Simulation summary

We ran DFT (PBEsol) on Ag$_4$Ge$_2$S$_4$TeSe (space group Cm, monoclinic) (biaxially strained by +1% in the (001) plane) (remark: doubtful: the gap is so narrow that the bands may be inverted) and found that its electron effective mass is 0.07 electron masses.

We ran DFT-LDA on CdMg$_2$GeO$_4$ (space group Cm, monoclinic) (remark: doubtful: the gap is so narrow that the bands may be inverted) and found that its electron effective mass is 0.43 electron masses.

When NbTaCs$_6$Po$_8$ (space group P$\bar{4}$3m, cubic) is calculated with DFT (r2SCAN), the electron effective mass is 0.90 electron masses.

We ran DFT-LDA on carbon disulphide (CS$_2$) (space group P4$_2$/mnm, tetragonal) (P = 4 GPa) and found that its electron effective mass is 0.58 electron masses.

We ran DFT-LDA on α-tungstic oxide (space group P4/nmm, tetragonal) (+6.75% [100]/[001] shear strain) (remark: doubtful) and found that its electron effective mass is 0.22 electron masses. When unstrained WO3 (P21/c) is measured, the electron mass is 0.9 m_e (298 K, approximate value).

We ran hybrid DFT (HSE06) on Sn$_2$SiSSe$_5$ (space group P3m1, trigonal) and found that its electron effective mass is 0.48 electron masses.

When Ag$_2$ScSbS$_4$ (space group P2/m, monoclinic) is calculated with AK13 (remark: doubtful), the electron effective mass is 0.25 electron masses.

We ran BLYP on Cd$_3$MgSeTe$_3$ (space group R3m, rhombohedral) and found that its electron effective mass is 0.09 electron masses.

We ran HSE06+D3 on C$_2$H$_6$Cl$_5$SeTa (space group Cmc2$_1$, orthorhombic) (P = 1 GPa) (remark: doubtful) and found that its electron effective mass is 4.19 electron masses.

We ran DFT (r2SCAN) on TaNaLi$_2$Se$_2$S$_2$ (space group Fmm2, orthorhombic) and found that its electron effective mass is 1.03 electron masses.

When SiBr4 (space group I-43m) is calculated with r²SCAN+D3(BJ), the electron effective mass is 1.19 electron masses.

When MgLaLuO4 (space group Aem2) (at 6 GPa) is calculated with DFT (PBEsol), the electron effective mass is 1.15 electron masses.